First-principles data

one Co atom on free-standing monolayer h-BN with a divacancy (where it lands) was studied in r2SCAN+rVV10 (remark: this method missed its lab check), where its distance from the sheet's mid-plane equals 0.53 Å.
one Ru atom on free-standing monolayer h-BN with a single B vacancy, at 6% biaxial tension (at the transition state for passing through) was studied in r2SCAN+rVV10, where its distance from the sheet's mid-plane equals 0.00 Å, its Bader charge of Ru equals 1.02 e, its Hirshfeld moment of Ru equals 0.78 μB, its net spin moment equals 1 μB, its shortest Ru-N distance equals 1.83 Å and its deformation energy of the sheet equals 0.37 eV.
Sb (single atom) / free-standing pristine 1L 1H-WS2 (at the transition state for passing through) was studied in r2SCAN+rVV10, where its distance from the sheet's mid-plane equals 0.97 Å, its Bader charge of Sb equals 0.74 e, its Hirshfeld moment of Sb equals 0.20 μB, its net spin moment equals 1 μB, its shortest Sb-S distance equals 2.34 Å and its shortest Sb-W distance equals 2.53 Å.
isolated Sb atom on suspended pristine bilayer SiO2 (hexagonal) (at the transition state for passing through) was studied in r2SCAN+rVV10 (remark: the top is a crossing of two electronic states), where its distance from the sheet's mid-plane equals 1.59 Å, its Bader charge of Sb equals 0.14 e, its Hirshfeld moment of Sb equals 0.58 μB, its net spin moment equals 3 μB, its shortest Sb-O distance equals 2.66 Å and its shortest Sb-Si distance equals 3.08 Å.